Simulation summary

TiGeO4 (space group I-4m2) by r2SCAN => D_calc 4.65 g cm⁻³, energy above the convex hull of competing phases 57 meV per atom, E_coh 5.84 eV per atom
K2NbO3(OH) (space group P1) by r2SCAN => D_calc 3.65 g cm⁻³, energy above the convex hull of competing phases 6 meV per atom, E_coh 5.00 eV per atom
monoclinic Na2SnS3 (space group C2/c) by r2SCAN => D_calc 3.40 g cm⁻³, energy above the convex hull of competing phases -41 meV per atom, E_coh 3.41 eV per atom; vs lab value: density = 3.39 g/cm³ (α (low-temperature), monoclinic, experimental density)
LiPd2Te (space group Fm-3m) by r2SCAN => D_calc 8.78 g cm⁻³, energy above the convex hull of competing phases 88 meV per atom, E_coh 3.52 eV per atom, density of states at the Fermi energy 0.37 per eV per atom
orthorhombic HBrO (space group P2_12_12_1) by r2SCAN+rVV10 => D_calc 2.92 g cm⁻³, energy above the convex hull of competing phases 138 meV per atom, E_coh 2.63 eV per atom
cubic LiAuSn (space group F-43m) by r2SCAN => D_calc 8.45 g cm⁻³, energy above the convex hull of competing phases 17 meV per atom, density of states at the Fermi energy 0.40 per eV per atom
cubic YbSc3 (space group Pm-3m) by r2SCAN => D_calc 4.70 g cm⁻³, E_coh 3.41 eV per atom, density of states at the Fermi energy 1.204 per eV per atom
hexagonal TaBeB (space group P-6m2) by r2SCAN => D_calc 11.26 g cm⁻³, energy above the convex hull of competing phases -82 meV per atom, E_coh 6.71 eV per atom, density of states at the Fermi energy 0.06 per eV per atom